## orthorhombic NiFeTa3 (Cmmm, orthorhombic), (1+1) SL
HSE06 results
near-Fermi-level density of states (DOS, window half-width ≈ 0.4 eV): 0.610 states/eV per atom
spin polarisation in the vicinity of the Fermi level: -11.99 %
max. atomic spin moment m_s: 2.628 μB

## hexagonal KCs5As2 (P-6m2, hexagonal)
r²SCAN results
enthalpy of formation: -0.4 eV per atom

## BaSrMg6Ag4 (Pmma), 2 + 2 superlattice
PET-OMat-S (machine-learned potential) results
Voigt–Reuss–Hill shear modulus: 16.77 GPa
Young's modulus (Voigt–Reuss–Hill average): 43.59 GPa
ν_VRH: 0.299
longitudinal wave velocity of the polycrystalline aggregate: 3.663 km s⁻¹
transverse elastic wave velocity in the polycrystal: 1.960 km s⁻¹
elastic Debye temperature θ_D: 221.6 K

## monoclinic AuSF (C2/m, monoclinic)
LDA results
near-Fermi-level density of states (DOS, window half-width ≈ 0.4 eV): 0.512 states/eV per atom

## tetragonal Cu3MgBa2Sb4 (P-4m2, tetragonal)
LDA results
near-Fermi-level density of states (DOS, window half-width ≈ 0.4 eV): 0.184 states/eV per atom

## hexagonal HgBaGe (P63/mmc, hexagonal)
r2SCAN-L results
near-Fermi-level density of states (DOS, window half-width ≈ 0.4 eV): 0.267 states/eV per atom

## orthorhombic FeMnNi2 (Pmmm, orthorhombic), (3+3) SL
PBEsol+DMFT results
largest long-lived d-shell local moment in the paramagnetic state: 2.941 μB
maximum instantaneous local moment of a d shell: 3.267 μB

## tetragonal BiNiRhSrSb (P4/nmm, tetragonal), (1+1) SL
SevenNet-l3i5 (machine-learned potential) results
C44: 16.32 GPa
highest Γ-point phonon frequency of the simulation cell: 195.4 cm-1
ν_VRH: 0.374
longitudinal wave velocity of the polycrystalline aggregate: 3.406 km s⁻¹
transverse elastic wave velocity in the polycrystal: 1.527 km s⁻¹
elastic Debye temperature θ_D: 181.0 K

## Nb2Pd3Pt3 (Pmmn), 2 + 2 superlattice
r2SCAN+D3(BJ) results
calculated bandgap energy: 0.0 eV

## Co8N (Fm-3m)
HSE06 results
remark: doubtful: it includes the strain energy of another functional's geometry
enthalpy of formation: 0.1 eV per atom

## Mg2Zn2S2SeTe (Pmm2), 1 + 1 superlattice
r²SCAN results
volume: 24 Å3/atom

## orthorhombic SnSb (Pmna, orthorhombic), (2+2) SL
r²SCAN results
ρ: 7.035 g/cm³
average nearest-neighbor distance: 3.080 Å
average bond length from Sn to its 6 closest atoms: 3.120 Å
average bond length from Sb to its 6 closest atoms: 3.121 Å
observed: SnSb (phase not stated): density = 6.94 g/cm³

## trigonal AgYTe2 (P-3m1, trigonal)
SCAN results
effective mass of electrons: 0.56 m0

## monoclinic CdSSe2 (C2/m, monoclinic)
SevenNet-0 (machine-learned potential) results
enthalpy of formation: 0.0 eV per atom

## orthorhombic PtNiYB2C (Cmmm, orthorhombic), (2+2) SL
r2SCAN+rVV10 results
near-Fermi-level density of states (DOS, window half-width ≈ 0.4 eV): 0.362 states/eV per atom

## TiNbC (P-3m1), 2 + 2 superlattice
MACE-MPA-0 (machine-learned potential) results
bulk modulus: 169 GPa

## trigonal AgRh2 (P-3m1, trigonal)
HSE06 results
bulk modulus: 185 GPa

## TaS2, atomically thin sheet, two monolayers stacked with a 180° twist, sulfur above sulfur
rev-vdW-DF2 results
work function Φ: 6.1 eV

## hexagonal CuZr2As2 (P63/mmc, hexagonal)
r²SCAN results
unit-cell edge length a: 3.960 Å
c-axis lattice parameter: 13.24 Å
ρ: 7.310 g/cm³
average nearest-neighbor distance: 2.534 Å
average bond length from As to its 3 closest atoms: 2.493 Å

## trigonal Ga2ZnMgTi2 (P-3m1, trigonal), (2+2) SL
HSEsol results
calculated bandgap energy: 0.0 eV

## ZrSnS2Te2 (Cm)
HSE06+D3(BJ) results
remark: doubtful: it includes the strain energy of another functional's geometry
enthalpy of formation: -0.8 eV per atom

## rhombohedral InGaO2 (R-3m, rhombohedral)
SevenNet-l3i5 (machine-learned potential) results
enthalpy of formation: -1.2 eV per atom

## macedonite (TiPbO3)
BLYP results
lowest photon energy hν with α ≥ 10 μm⁻¹: 3.098 eV
reflectivity R(λ = 589 nm): 20.74 %
RI at 589 nm: 2.672
k (589 nm): 0.000
RI at 193 nm: 2.149
k (193 nm): 2.115
observed: refractive index = 2.75 (tetragonal, at 589 nm)

## trigonal Sn2Ti4CP (P-3m1, trigonal), (1+1) SL
TPSS results
near-Fermi-level density of states (DOS, window half-width ≈ 0.4 eV): 0.593 states/eV per atom

## tetragonal GaAu3Ba (I4mm, tetragonal)
OFR2 results
near-Fermi-level density of states (DOS, window half-width ≈ 0.4 eV): 0.428 states/eV per atom

## monoclinic Ga4P2SbAs (Cm, monoclinic), (1+1) SL
r²SCAN results
direction-averaged hole mass m_h (harmonic mean): 0.177 m0

## monoclinic Rh2K2SeS3 (Cm, monoclinic)
r²SCAN results
volume: 21 Å3/atom

## rhombohedral CdZnC2N4 (R-3m, rhombohedral), (2+2) SL
BEEF-vdW results
calculated bandgap energy: 2.2 eV

## monoclinic RhNiTa2 (P2/m, monoclinic), (2+2) SL
HSE06 results
volume: 15 Å3/atom

## hexagonal BaCsSb (P63/mmc, hexagonal)
vdW-DF-C09 results
bulk modulus: 26 GPa

## InSn (P-3m1), 2 + 2 superlattice
vdW-DF3-opt1 results
near-Fermi-level density of states (DOS, window half-width ≈ 0.4 eV): 0.537 states/eV per atom

## GaNi3Te2, atomically thin sheet, two monolayers stacked with a 180° twist, tellurium above tellurium
LDA results
near-Fermi-level density of states (DOS, window half-width ≈ 0.2 eV): 0.626 states/eV per atom
adhesion energy between the two layers: 0.201 J/m²